crystal; case; functional; shortest H–Ru bond length between adsorbate and surface [Å]
atomic H adsorbed on Ru(0001) precovered with 5.9 Cl per nm²; 1.02 nm² cell; rev-vdW-DF2; 1.83